DFT results

Pd2NiGa in Fmmm; r2SCAN meta-GGA; Pd 4d orbital occupancy per atom: 9.3; occupied Pd 4d band centre relative to E<sub>F</sub>: -3.24 eV; Ni 3d orbital occupancy per atom: 8.8; occupied Ni 3d band centre relative to E<sub>F</sub>: -1.49 eV; Ga 4s orbital occupancy per atom: 1.2; occupied Ga 4s band centre relative to E<sub>F</sub>: -7.09 eV
Mg<sub>2</sub>MnTaN<sub>4</sub> (magnesium manganese tantalum nitride) in P2/m, monoclinic; r2SCAN meta-GGA; Mn 3d partial density of states at the Fermi level per eV per Mn atom: 0.46; Ta 5d partial density of states at the Fermi level per eV per Ta atom: 0.29; N 2p partial density of states at the Fermi level per eV per N atom: 0.11
La<sub>2</sub>RhCuGe<sub>4</sub> (lanthanum rhodium copper germanide) in Amm2, orthorhombic; r2SCAN meta-GGA; B<sub>0</sub>: 97 GPa
Ba<sub>2</sub>BiAlO<sub>6</sub> (barium bismuth aluminum oxide) in Fm-3m, cubic; r2SCAN meta-GGA; pressure coefficient of the band gap dE_g/dP: 62.3 meV/GPa; calculated change in band gap per unit volumetric strain: -9.11 eV; calculated change in the smallest direct energy gap per unit volumetric strain: -9.11 eV; bulk modulus −V(∂P/∂V): 146 GPa
BaPtNpO<sub>6</sub> (barium platinum neptunium oxide) in P312, trigonal; r2SCAN meta-GGA; site-projected magnetic moment of Np: 1.06 Bohr magnetons; site-projected magnetic moment of O: -0.05 Bohr magnetons
La<sub>3</sub>Pd<sub>6</sub>Ag<sub>2</sub> intermetallic in Im-3m, cubic; r2SCAN meta-GGA; Ag 4d orbital occupancy per atom: 9.8; occupied Ag 4d band centre relative to E<sub>F</sub>: -4.85 eV
TlAcI<sub>4</sub> (thallium actinium iodide) in C2/m, monoclinic; r2SCAN+rVV10; Tl 6s orbital occupancy per atom: 2.0; mean energy of the filled thallium 6s states measured from the valence band edge: -3.73 eV; Tl 6p orbital occupancy per atom: 0.9; Ac 6d orbital occupancy per atom: 1.7; Ac 5f orbital occupancy per atom: 0.5; mean energy of the filled actinium 5f states measured from the valence band edge: -2.26 eV
BaAgAmS<sub>3</sub> (barium silver americium sulfide) in C2/m, monoclinic; r2SCAN+rVV10; NN Ag–S separation: 2.59 Å; NN Am–S separation: 2.77 Å; NN Ba–S separation: 3.08 Å
TaCoB (tantalum cobalt boride) in Pmmn, orthorhombic; r2SCAN meta-GGA; density of states at the Fermi energy including spin-orbit interaction: 0.29 per eV per atom; E<sub>coh</sub> (SOC): 6.72 eV/atom
monoclinic Cs3UCl7 in Cm, no. 8; r2SCAN+U shifted to the HSE06 gap; n<sub>∞</sub>: 1.62; electronic contribution to the dielectric constant: 2.64; refractive index at a wavelength of 589 nm: 1.65; Δn (long-wavelength limit): 0.015; double refraction for 589 nm light: 0.020; Abbe number: 35
CaNiMoO(PO<sub>4</sub>)<sub>2</sub> in Pnma, orthorhombic; r2SCAN+U; avg. Bader charge (Ca): 1.69 e; avg. Bader charge (Ni): 1.40 e; avg. Bader charge (Mo): 2.40 e; avg. Bader charge (P): 3.89 e; avg. Bader charge (O): -1.47 e
Li2La2Si3 in Cmcm; r2SCAN meta-GGA; intensity reflection coefficient at 450 nm: 46 %; intensity reflection coefficient at 550 nm: 48 %; intensity reflection coefficient at 633 nm: 47 %; intensity reflection coefficient at 650 nm: 47 %